DFT results

An interstitial Mg atom (Mg<sub>i</sub>) in cubic diamond (C) (in the q = -2 charge state) was studied in r2SCAN, where its on-site force constant of Mg along the softest direction equals 23.9 eV/Å², its on-site force constant of Mg along the intermediate principal axis equals 31.5 eV/Å² and its on-site force constant of Mg along the stiffest direction equals 44.3 eV/Å².